DFT results

* Al5As3S3 (Pmm2, no. 25): r2SCAN meta-GGA one-dimensional rms displacement of Al atoms at 298 K 0.095 Å, one-dimensional rms displacement of As atoms at 298 K 0.088 Å, one-dimensional rms displacement of S atoms at 298 K 0.104 Å
* AuSb2As (R-3m): r2SCAN meta-GGA EFG tensor eigenvalue V_zz for Au -3.87 ×10²¹ V/m², quadrupole asymmetry parameter for gold 0.00, magnitude of the Au quadrupole coupling constant 51.2 MHz, highest Au NQR frequency 25.6 MHz
* ScPtAg (Cmcm): r2SCAN meta-GGA EFG tensor eigenvalue V_zz for Pt 16.6 ×10²¹ V/m², quadrupole asymmetry parameter for platinum 0.52
* Ni8Pt (I4/mmm, no. 139): r2SCAN+SOC Pt orbital moment for magnetization along the c axis 0.111 μ_B
* Ca3Ir4Sn4 (I-43m, no. 217), 193Ir Mössbauer spectroscopy: r2SCAN meta-GGA quadrupole splitting ΔE_Q of Ir -1.11 mm/s, EFG tensor eigenvalue V_zz for Ir -7.22 ×10²¹ V/m², quadrupole asymmetry parameter for iridium 0.00
* Eu2AuGe3 (Fmmm, no. 69), 197Au Mössbauer spectroscopy: r2SCAN meta-GGA quadrupole splitting ΔE_Q of Au 2.56 mm/s, EFG tensor eigenvalue V_zz for Au 24.2 ×10²¹ V/m², quadrupole asymmetry parameter for gold 0.04
* amorphous silicon-nitrogen (42.9 at.% Si and 57.1 at.% N), Ni on the Si site (NiSi), site-to-site average: HSE06 hybrid DFT (remark: this method missed its lab check in oxides; a learned potential made the glass) E_t − E_V, vertical transition -1 → -2 2.41 eV, vertical defect level below E_c, charge state -1 to -2 1.80 eV, E_t − E_V, vertical transition -2 → -1 1.00 eV, vertical defect level below E_c, charge state -2 to -1 3.31 eV, E_t − E_V, vertical transition -3 → -2 2.51 eV, vertical defect level below E_c, charge state -3 to -2 1.65 eV
* 3R-calcium disilicide (R-3m, no. 166), hole transport: HSE06+SOC S (600 K, doping 1e+18 cm⁻³) -46 μV/K, S (600 K, doping 1e+19 cm⁻³) -46 μV/K, S (600 K, doping 1e+20 cm⁻³) -42 μV/K, S (600 K, doping 1e+21 cm⁻³) 15 μV/K
* Pd6PtAu (C2/m, no. 12), 197Au Mössbauer spectroscopy: r2SCAN meta-GGA quadrupole splitting ΔE_Q of Au -0.13 mm/s, EFG tensor eigenvalue V_zz for Au -1.26 ×10²¹ V/m², quadrupole asymmetry parameter for gold 0.06
* Co5Pt4 (I4/mmm): r2SCAN meta-GGA minimum principal-axis bare plasma energy ħω_p,min 5.55 eV, position of the lowest plasmon resonance 23.46 eV
* Au2In3Ga9 (Immm), 197Au Mössbauer spectrum: r2SCAN meta-GGA quadrupole splitting ΔE_Q of Au 1.49 mm/s, EFG tensor eigenvalue V_zz for Au 14.0 ×10²¹ V/m², quadrupole asymmetry parameter for gold 0.15
* Ca2IrPdP2 (Pmc21, no. 26), 193Ir Mössbauer spectroscopy: r2SCAN meta-GGA quadrupole splitting ΔE_Q of Ir 4.69 mm/s, EFG tensor eigenvalue V_zz for Ir 28.5 ×10²¹ V/m², quadrupole asymmetry parameter for iridium 0.65
* Mn3Pd2Au (P4/mmm, no. 123): r2SCAN+SOC magnetocrystalline anisotropy K -0.41 MJ/m³, magnetic anisotropy energy (MAE) -0.078 meV per magnetic atom
* BiNbO4 (P-1), interstitial Nb, in the growth that favours it most: r2SCAN with HSE06 band edges (remark: further charges may be stable) formation energy for E_F in the middle of the band gap 1.33 eV
* IrWSe4 (Cm, no. 8): r2SCAN+rVV10 EFG tensor eigenvalue V_zz for Ir 12.2 ×10²¹ V/m², quadrupole asymmetry parameter for iridium 0.13, magnitude of the Ir quadrupole coupling constant 240 MHz, highest Ir NQR frequency 120 MHz
* HfIrAl (Cmcm, no. 63): r2SCAN meta-GGA magnitude of the Ir quadrupole coupling constant 215 MHz, highest Ir NQR frequency 114 MHz
* FePd2 (I4/mmm, no. 139): r2SCAN+SOC magnetocrystalline anisotropy K -0.58 MJ/m³, magnetic anisotropy energy (MAE) -0.15 meV per magnetic atom
* BaSrZn (I4mm): r2SCAN meta-GGA magnitude of the Sr quadrupole coupling constant 13.0 MHz, highest Sr NQR frequency 2.17 MHz, EFG tensor eigenvalue V_zz for Zn 1.15 ×10²¹ V/m², quadrupole asymmetry parameter for zinc 0.00, magnitude of the Zn quadrupole coupling constant 3.40 MHz, highest Zn NQR frequency 1.02 MHz
* SrCuSb (P63/mmc): r2SCAN+SOC (remark: The undoped crystal's own electrons and holes change the coefficient by 10 μV/K or more up to 10¹⁹ per cm³ at 300 K, up to 10¹⁹ at 600 K and up to 10²⁰ at 900 K, and the second set's often at heavier doping and lower temperature too. Those values hang on the overlap, and on giving electrons and holes the same relaxation time. r2SCAN can close a real gap. HSE06 gives these bands a gap of 0.23 eV) intrinsic thermopower at 300 K 0 μV/K, intrinsic thermopower at 600 K 8 μV/K
* BaAu2GeS4 (C2221, no. 20): r2SCAN meta-GGA r.m.s. amplitude of vibration of germanium parallel to the a axis at 298 K 0.093 Å, b-axis RMS displacement of Ge at 298 K 0.121 Å, u_rms of Ge along c at 298 K 0.124 Å, r.m.s. amplitude of vibration of sulfur parallel to the a axis at 298 K 0.115 Å, b-axis RMS displacement of S at 298 K 0.134 Å, u_rms of S along c at 298 K 0.134 Å
* NaW2O5(AsO4) (P212121, no. 19), W-on-As antisite defect (WAs), under the most favorable growth conditions for the defect: r2SCAN with HSE06 band edges (remark: further charges may be stable) formation energy for E_F in the middle of the band gap -0.27 eV
* SrMg2Ir2 (I4/mmm), 193Ir Mössbauer spectrum: r2SCAN meta-GGA quadrupole splitting ΔE_Q of Ir 2.08 mm/s, EFG tensor eigenvalue V_zz for Ir 13.5 ×10²¹ V/m², quadrupole asymmetry parameter for iridium 0.00
* PtCu2Au (P4/mmm), 197Au Mössbauer spectrum: r2SCAN meta-GGA quadrupole splitting ΔE_Q of Au 1.76 mm/s, EFG tensor eigenvalue V_zz for Au 16.6 ×10²¹ V/m², quadrupole asymmetry parameter for gold 0.00
* CdC6O4Cl2·3H2O (C2/c): HSE06+SOC intrinsic conductivity normalised by the relaxation time τ at 900 K 1.3e-05 ×10¹⁸ per Ω m s